| Compound | System | Method | Remark | Result |
|---|---|---|---|---|
| a-InGaZnO₄ model prepared by cooling at 3 K/ps | Ga atom (bonded to 4 O at 1.83 to 1.92 Å), defect-free, melt-quenched sample 7 | r²SCAN with semicore states | such values missed their lab check; a learned potential made the glass | quadrupole coupling C_Q of ⁷¹Ga 23.0 MHz |
| α-cristobalite SiO₂(101) surface with 4.9 single silanol groups per nm² | Cl atom (in Cl3HHfLaO2; bonded to Hf; one of 2 alike) of the adsorbed product of the step La-O-H* + HfCl4 → La-O-HfCl3* + HCl (earlier: LaCp3 binds at O-H and loses Cp as CpH, then H2O replaces the grafted group's Cp with OH, releasing CpH (twice)), adsorbed at an areal density of 0.61/nm² | HSE06 ΔSCF on r²SCAN+rVV10 geometries | not checked against measurements; the product may have lower forms | core-level Cl 2p3/2 binding-energy shift (relative to Cl bonded to Hf in gaseous HfCl4) -1.58 eV |